Simulation summary

formula; space group; case; theory; remark; result
hcp magnesium; P63/mmc, hexagonal; -2.4% uniaxial strain along [11-20]; EAM (force field); -; "energy relative to the unstrained cell 2.297 meV/atom; uniaxial stress, positive in tension -1.299 GPa"
cubic Laves phase TiCr2; -; -3% biaxial strain in the (001) plane; MACE-MPA-0 (machine-learned potential); -; "energy relative to the unstrained cell 12.23 meV/atom; mean in-plane stress, positive in tension -5.362 GPa"
ilmenite-type LiNbO3; R-3; +1% biaxial strain in the (0001) plane; r2SCAN; -; "energy relative to the unstrained cell 2.255 meV/atom; mean in-plane stress, positive in tension 3.194 GPa"
LiScPtSn; F-43m; +1% biaxial strain in the (001) plane; r2SCAN; -; "energy relative to the unstrained cell 1.473 meV/atom; mean in-plane stress, positive in tension 1.506 GPa"
hexagonal beta-CuCNS; -; +1% biaxial strain in the (10-10) plane, other dimensions held; r2SCAN; -; "energy relative to the unstrained cell 1.822 meV/atom; mean in-plane stress, positive in tension 1.676 GPa"
ordered Mg0.25Cd0.75Te; Pmm2, orthorhombic; +3.6% shear strain between [001] and [010]; PBEsol; -; "energy relative to the unstrained cell 2.551 meV/atom; shear stress 0.669 GPa"
Mg2Zn2STe3; Pmm2, orthorhombic; +2% uniaxial strain along [100]; OFR2; -; "energy relative to the unstrained cell 1.766 meV/atom; uniaxial stress, positive in tension 0.980 GPa"
Ba2Tl2O5; Ima2; +2.4% biaxial strain in the (001) plane, other dimensions held; PET-MAD-S 1.6 (machine-learned potential); -; "energy relative to the unstrained cell 12.60 meV/atom; mean in-plane stress, positive in tension 4.338 GPa"
CdSiP2; I-42d; +1% uniaxial strain along [100]; r2SCAN+D3(BJ); -; "energy relative to the unstrained cell 0.544 meV/atom; uniaxial stress, positive in tension 0.839 GPa"
AgSnSb (silver tin antimonide); F-43m, cubic; +1.5% uniaxial strain along [001]; HSE06; -; "energy relative to the unstrained cell 0.928 meV/atom; uniaxial stress, positive in tension 0.738 GPa"
Al2BAs3; I-4m2; -0.75% biaxial strain in the (001) plane; r2SCAN; -; "energy relative to the unstrained cell 1.091 meV/atom; mean in-plane stress, positive in tension -1.186 GPa"
scheelite scandium vanadate; -; +1.5% biaxial strain in the (001) plane, other dimensions held; PET-OMat-S (machine-learned potential); -; "energy relative to the unstrained cell 5.932 meV/atom; mean in-plane stress, positive in tension 5.625 GPa"
θ-manganese mononitride; -; +3% uniaxial strain along [110]; PBEsol; doubtful; energy relative to the unstrained cell 7.714 meV/atom
Li3ClI2; Imm2, orthorhombic; -1.5% biaxial strain in the (001) plane; WC; -; "energy relative to the unstrained cell 0.542 meV/atom; mean in-plane stress, positive in tension -0.218 GPa"
B2NP; I-42d, tetragonal; -3.6% biaxial strain in the (001) plane, other dimensions held; SOGGA11; -; "energy relative to the unstrained cell 46.50 meV/atom; mean in-plane stress, positive in tension -26.20 GPa"
MgCdZn2S4 (magnesium cadmium zinc sulfide); P-42m, tetragonal; -2% biaxial strain in the (001) plane; PBEsol; -; "energy relative to the unstrained cell 3.836 meV/atom; mean in-plane stress, positive in tension -1.471 GPa"
KCuO (potassium copper oxide); I4/mmm, tetragonal; -1.5% biaxial strain in the (001) plane; PBEsol; -; "energy relative to the unstrained cell 2.307 meV/atom; mean in-plane stress, positive in tension -1.322 GPa"
ZnSiSb2; I-42d, tetragonal; +1% biaxial strain in the (100) plane, other dimensions held; r2SCAN; -; "energy relative to the unstrained cell 2.200 meV/atom; mean in-plane stress, positive in tension 1.250 GPa"
Na2CsNbO4 (sodium cesium niobium oxide); I-42m, tetragonal; -3% biaxial strain in the (001) plane, other dimensions held; BLYP+D3(BJ); -; "energy relative to the unstrained cell 13.41 meV/atom; mean in-plane stress, positive in tension -4.394 GPa"
Ra2AsI; R-3m, rhombohedral; -2% uniaxial strain along [11-20]; PBEsol; -; "energy relative to the unstrained cell 1.691 meV/atom; uniaxial stress, positive in tension -0.612 GPa"
KLiCu2Br4 (potassium lithium copper bromide); I222, orthorhombic; +0.5% uniaxial strain along [010]; r2SCAN; -; "energy relative to the unstrained cell 0.031 meV/atom; uniaxial stress, positive in tension 0.070 GPa"
Si5C3Ge2; I-4m2, tetragonal; -0.8% biaxial strain in the (001) plane; r2SCAN-L; doubtful; energy relative to the unstrained cell 1.336 meV/atom
Zn3Cd2In2S8 (zinc cadmium indium sulfide); F222, orthorhombic; -1.2% biaxial strain in the (001) plane; LDA; -; "energy relative to the unstrained cell 1.475 meV/atom; mean in-plane stress, positive in tension -0.913 GPa"
Ga7N2P2As3; R3m, rhombohedral; +1.5% biaxial strain in the (0001) plane; PET-OMat-S (machine-learned potential); -; "energy relative to the unstrained cell 4.174 meV/atom; mean in-plane stress, positive in tension 2.263 GPa"